Computed values

optB88-vdW predicts that neutral H in an interstitial position in tetragonal YSc2InN in P4/mmm, no. 123 (pure-element reservoirs, 30-atom supercell) (remark: doubtful: it includes the strain energy of another functional's geometry) has a formation energy of 0.01 eV.
SG4 predicts that the neutral Cd vacancy (site 3 of 5) in orthorhombic Cd5ZnSTe5 in Pmm2, no. 25 (pure-element reservoirs, 24-atom supercell) (remark: doubtful: it includes the strain energy of another functional's geometry) has a formation energy of 2.27 eV.
DFT-LDA gives a neutral Hf vacancy (site 2 of 3) in Hf3Se2Te4 in P3m1 (36-atom cell, from the pure elements) (remark: doubtful: it includes the strain energy of another functional's geometry) a formation energy of 4.59 eV.
DFT (PBEsol) gives the neutral Se vacancy (6-fold site) in a sheet of Mg2Al2S2Se3 (pure-element reservoirs, 36-atom supercell) a formation energy of 3.77 eV.
r2SCAN+rVV10 gives a neutral Se antisite on the Sn site in monoclinic SnGeSSe3 in C2/m, no. 12 (pure-element reservoirs, 24-atom supercell) (remark: doubtful: it includes the strain energy of another functional's geometry) a formation energy of 2.16 eV.
hybrid DFT (HSE06) gives the neutral C vacancy (site 1 of 3) in rhombohedral HfTi4C5 in R-3m, no. 166 (pure-element reservoirs, 40-atom supercell) (remark: doubtful: it includes the strain energy of another functional's geometry) a formation energy of 1.13 eV.
DFT (r2SCAN) gives the neutral Li vacancy in cubic LiLuNiSn in F-43m, no. 216 (pure-element reservoirs, 32-atom supercell) a formation energy of 0.16 eV.
DFT (r2SCAN) gives the neutral In vacancy in tetragonal TiPt6In in P4/mmm, no. 123 (pure-element reservoirs, 32-atom supercell) a formation energy of 2.62 eV.
PET-MAD-S 1.6 (machine-learned potential) predicts that the neutral As vacancy (site 1 of 3) in trigonal Ga5AlAs6 in P31m, no. 157 (pure-element reservoirs, 36-atom supercell) has a formation energy of 3.77 eV.
PET-MAD-S 1.6 (machine-learned potential) predicts that the neutral P vacancy (site 3 of 5) in monoclinic Mo8P5 in Pm, no. 6 (Mo-rich environment, 26 atoms per supercell) has a formation energy of 1.24 eV.
hybrid DFT (HSE06) predicts that a neutral Ge-on-Sn antisite in SnPtGe in F-43m (24-atom cell, from the pure elements) (remark: doubtful: it includes the strain energy of another functional's geometry) has a formation energy of 0.30 eV.
DFT (PBEsol) gives the neutral Si vacancy (site 4 of 5) in orthorhombic SnSi11 in C222, no. 21 (Sn-rich environment, 24 atoms per supercell) a formation energy of 3.11 eV.
r2SCAN+D3(BJ)-ATM gives the neutral Na vacancy (site 2 of 2) in rhombohedral Na2AgTlF6 in R3, no. 146 (pure-element reservoirs, 30-atom supercell) a formation energy of 4.99 eV.
DFT (r2SCAN) predicts that neutral F in an interstitial position in orthorhombic KNbO3 (pure-element reservoirs, 30-atom supercell) has a formation energy of 0.55 eV.
hybrid DFT (HSE06) gives a neutral Y vacancy in YGa2Sb in P4/mmm (32-atom cell, from the pure elements) (remark: doubtful: it includes the strain energy of another functional's geometry) a formation energy of 2.66 eV.
DFT (PBEsol) predicts that the neutral K vacancy in tetragonal KNa2NiO2 in I4/mmm, no. 139 (pure-element reservoirs, 30-atom supercell) has a formation energy of 0.61 eV.